transition-state theory on r²SCAN+rVV10 (no better than guessing on published processes) run on clean Ru(0001) compared with amorphous SiO2 with an OH density of 4.1 nm⁻², initial uptake of MoCl5 after the inhibitor trimethoxy(propyl)silane (100 Pa; a layer with a one-molecule gap in each cell wherever it stays), 10 Pa precursor partial pressure (remark: this method missed its lab check on sticking probabilities; first steps on ideal surfaces, not a film's selectivity; one patch of a glass that a learned potential made; the slab has a lower form; this approach missed its lab check on selectivity; uptake on Ru(0001) may be too high; uptake on SiO2 may be too low) finished: log10 of the uptake rate on Ru(0001) over that on SiO2 (250 °C) = 1.0, log10 of the uptake rate on Ru(0001) over that on SiO2 (400 °C) = 1.8, log10 of the uptake rate on Ru(0001) over that on SiO2 (550 °C) = 2.2
PBEsol run on perovskite-type BaTiO3, (111) film at +2% biaxial strain, space group Cm, pseudocubic axes a ≤ b ≤ c (remark: the same calculation in r2SCAN+rVV10 missed its lab check; the cell is polar, so this may be a frozen ferroelectric's response; r2SCAN+rVV10 missed a lab check of how strain shifts anatase's soft mode) finished: soft-mode frequency along a = 150 cm-1, soft-mode frequency along b = 144 cm-1, soft-mode frequency along c = 144 cm-1, soft-mode share of the ionic permittivity along a = 0.20, soft-mode share of the ionic permittivity along b = 0.20, soft-mode share of the ionic permittivity along c = 0.20
r²SCAN run on Si diffusion along the Σ5 (310)[001] symmetric tilt grain boundary in bcc Mo (remark: this method missed its lab check) finished: migration barrier of the Si interstitial or interstitialcy (along [001]) = 1.82 eV, migration barrier of the Si interstitial or interstitialcy (along [1-30]) = 1.82 eV
transition-state theory on rev-vdW-DF2//r²SCAN+rVV10 run on TiN (100), bare, reaction C2H3O2* + H2O → AcOH + OH* at a full inhibitor layer of acetic acid (bound by AcOH → C2H3O2* + ½ H2; 5.6 per nm²), surface cell area 1.78 nm², p = 10 Pa (remark: r2SCAN+rVV10 missed its lab check on layers' densities and losses) finished: Arrhenius activation energy of desorption of the gaseous product (250 °C) = 0.72 eV, log10 of the rate constant of desorption of the gaseous product in s⁻¹ (250 °C) = 10.7
rev-vdW-DF2 run on dissociation step H2(a) → 2 H(a) over Rh(111) with a Cp ligand density of 2.5 nm⁻², surface cell area 1.57 nm² (remark: this method missed its lab check on clean surfaces' barriers; the top lies below the separated reactants or products) finished: reverse activation barrier from the separately adsorbed products = 0.67 eV, energy of the transition state relative to the gas-phase reactant = -0.24 eV
r²SCAN on r²SCAN+rVV10 geometries run on gaseous bis(cyclopentadienyl)dimethylzirconium (ZrCp2Me2), Zr atom (bonded to 12 C), isolated molecule finished: Bader charge of Zr (ground state) = 2.09 e, Bader charge of Zr (with the core hole, counting its charge) = 1.89 e
r²SCAN ΔSCF on r²SCAN+rVV10 geometries run on uncovered (0001) face of ruthenium, N atom (in C2H6N; bonded to 2 C, and to 2 Ru of the surface) of reacted Ta(NMe2)5 (split into C8H24N4Ta (on Ru) and C2H6N (on Ru)), surface coverage 0.99 nm⁻² (remark: not checked against measurements; other products may be lower) finished: core-level N 1s binding-energy shift (relative to N bonded to 2 C and Ta in gaseous Ta(NMe2)5, the mean over its unlike such atoms, after adding the adsorbate-free surface's work function) = 0.71 eV, initial-state part of the N 1s shift (relative to N bonded to 2 C and Ta in gaseous Ta(NMe2)5, the mean over its unlike such atoms, after adding the adsorbate-free surface's work function) = 3.13 eV, final-state (screening) part of the N 1s shift (relative to N bonded to 2 C and Ta in gaseous Ta(NMe2)5, the mean over its unlike such atoms, after adding the adsorbate-free surface's work function) = -2.42 eV
r²SCAN with semicore states run on amorphous In2O3, O atom (bonded to 4 In at 2.10 to 2.21 Å) (the lower in coupling of 2 such), defect-free, quenched sample 4 (remark: such values missed their lab check; a learned potential made the glass) finished: quadrupole coupling C_Q of ¹⁷O = -1.93 MHz
r²SCAN run on amorphous layers of HfO2 and SiO2 between TiN(001) contacts with 1.7 × 10¹⁴ cm⁻² of additional oxygen, O atom (bonded to 2 Hf at 1.97 Å with an angle of 157°; 3.2 Å from the defect's centre; 4.5 Å into the amorphous HfO2 from the electrode's outer plane) at Al on Hf's site (2.4 Å into the amorphous HfO2 from the electrode's outer plane) in a stack (remark: one small model of the interface; includes a wider rearrangement of the stack) finished: Bader charge of O (ground state) = -1.28 e, gain of electrons on the atom with a core hole (in the bands within about 1 eV of the Fermi level) = 0.00
detailed balance with unit sticking on rev-vdW-DF2 run on AlCpI2 adsorbed on Al-terminated Al3Ti(110) (remark: this method missed its lab check on binding energies; some starts fell apart, so it may be short-lived) finished: log10 of the desorption rate constant in s⁻¹ (200 °C) = -7.4, log10 of the desorption rate constant in s⁻¹ (300 °C) = -3.1, log10 of the desorption rate constant in s⁻¹ (400 °C) = -0.1
ωB97M-V//r²SCAN+rVV10 run on HCHO on fluorinated monoclinic HfO2(-111) with 18.3 F/nm², undissociated, 0.76 molecules/nm² (remark: not checked against measurements; the surface is metastable, as it has a lower form; a bond of the surface opens) finished: adsorption energy (negative if bound) = -1.00 eV
ωB97M-V//ωB97X-D3(BJ) run on gas-phase ion-pair formation e⁻ + Ru(C4H6)(CO)2 → Ru(CO)2⁻ + 1,3-C4H6⁺ + e⁻, ligand: butadiene (remark: not checked against measurements) finished: thermochemical threshold energy at 0 K = 10.27 eV
r²SCAN+rVV10 run on In(acac)3 adsorbed on amorphous InGaZnO4 with 6.9 OH per nm², undissociated, 0.43 molecules/nm² (remark: not checked against measurements; partly dissociated, with a bond stretched by over 18%; one small patch, and a learned potential made the glass; the surface is metastable, as it has a lower form; a bond of the surface opens) finished: adsorption energy (negative if bound) = -2.04 eV
HSE06 run on 2H-AlN, H_i-H_i associate, charge -1, spin 1/2, about C3v symmetry, nucleus: Al with 4 N at 1.84 to 1.91 Å, 3.97 Å from the atom with the most spin, mean of 3 alike (remark: this charge is never the stable one; the isotropic part lacks core polarization) finished: isotropic ²⁷Al hyperfine coupling a = 40.7 MHz, axial ²⁷Al hyperfine coupling b (A∥ = a + 2b) = 3.86 MHz
HSE06 run on vacancy-compensated HfO2:Y (space group Pca21, 6.25 at.% Y on a cation basis, 1.56% of O sites empty, dopants filling neighboring cation planes ⊥ c in turn), no external stress, supercell composition Hf30Y2O63 (remark: not checked against measurements) finished: lattice constant a = 5.253 Å, lattice constant b = 5.052 Å, lattice constant c = 5.086 Å
r²SCAN run on a-In–Ga–Zn–O with cation ratio In:Ga:Zn = 3:1:1, O atom (bonded to 2 In and 1 Ga; 3.29 Å from the defect) at interstitial H (charge +1; as a hydroxyl; nearest metals In at 2.6 Å, In at 2.7 Å, In at 2.8 Å, Ga at 2.8 Å and In at 3.0 Å) (remark: such values missed their lab check; a learned potential made the glass) finished: quadrupole coupling C_Q of ¹⁷O = 5.97 MHz, field-gradient asymmetry η = 0.56
r²SCAN+rVV10 run on α-cristobalite SiO2(101) with 4.9 single silanols per nm², reaction Mo(CO)6 → Mo(CO)5* + CO (neutral ligand's displacement), 1.63 nm² cell finished: Bader charge of the reacting O atom at the transition state = -1.46 e, Bader charge of the reacting Mo atom at the transition state = 1.46 e, Bader charge of the reacting C atom at the transition state = 1.13 e
LDA run on Zn,O-codoped wurtzite AlN with 2.08% of the cation sites occupied by Zn and 2.08% of the anion sites by O, fully relaxed, one Al47ZnN47O SQS, uniform switching through the layered hexagonal (P6_3/mmc) structure (remark: the same calculation in r2SCAN+rVV10 missed its lab check; real films switch at far lower fields) finished: intrinsic coercive field from the path's steepest slope (forward) = 28.3 MV/cm, intrinsic coercive field from the path's steepest slope (backward) = 28.2 MV/cm
PBE0-D3(BJ) on r²SCAN+rVV10 geometries run on SiBCN (amorphous, 8 at% H, model formula Si28B24N54C8H10), reaction B-N + NH3 → B-NH2 + H-N of one molecule with one B-N bond, at one 1.46 Å bond selected for its low-energy transition state, attacked B coordinated to 1 N and 2 C, leaving N to 1 B and 2 Si at 98° and 130° to that bond (remark: the glass is a bond-switching model; this glass's gap and easiest reactions may be those of defects; the attacked bond doesn't fully break) finished: calculated gap of the cell at Γ (at the transition state) = 3.71 eV, calculated gap of the cell at Γ (in the product) = 3.68 eV
CCSD(T)//ωB97X-D3(BJ) run on the gas-phase dissociation AuO → Au + O (remark: not checked against measurements; includes a large, rough spin-orbit shift) finished: bond dissociation energy at 0 K = 2.18 eV
r²SCAN run on amorphous In-Ga-Zn oxide (In:Ga:Zn = 2:1:2), Zn atom (with a share of the trapped electrons; neighbours O at 2.01 and 2.02 Å; nearest metal In at 2.87 Å; 1.52 Å from the defect) at an O vacancy (charge 0; the missing O was bonded to 2 In, 1 Ga and 1 Zn; nearest metals Zn at 1.5 Å, In at 1.9 Å, Ga at 2.5 Å, In at 2.6 Å and Zn at 3.1 Å) (remark: not checked against measurements; a learned potential made the glass; with the core hole its sign may differ) finished: initial-state Zn 1s binding-energy shift (relative to its element's mean in the defect-free film) = 1.12 eV, initial-state Zn 1s binding-energy shift (relative to the same atom without the defect) = 0.71 eV
r²SCAN+rVV10 run on zero-bias junction of w-Al0.67Sc0.33N(0001) with Ti-terminated TiN(111) on both sides, 8 cation planes thick, ordered alloy with zigzag chains of the rarer cation, at -1% biaxial strain, rock-salt TiN strained to fit the film, abrupt single-domain model (remark: not checked against measurements) finished: mean out-of-plane polar cation-anion offset in the bulk = 0.54 Å
LDA run on polar orthorhombic (Pca21) ZrO2 with Yb on 6.25% of the cation sites and compensating vacancies on 1.56% of the O sites, stress-free, one quasi-random Zr30Yb2O63 cell (remark: not checked against measurements) finished: Hill bulk modulus = 222 GPa, Hill shear modulus = 101 GPa
r²SCAN molecular dynamics run on bare W(110), one impact of a neutral 25 eV F atom, incident along the normal, on a line that passes 0.87 Å from W at the top and 0.84 Å from W 2.1 Å below the top, slab at 0 K, depths below the host's highest atom, negative above it (remark: one trajectory, not a mean) finished: gain in potential energy (at 0.5 fs) = -1.96 eV, gain in potential energy (at 4.3 fs) = -3.28 eV, gain in potential energy (at 8 fs) = -4.28 eV, gain in potential energy (at 11.8 fs) = 4.16 eV, gain in potential energy (at 13.8 fs) = 12.69 eV, gain in potential energy (at 17 fs) = 2.97 eV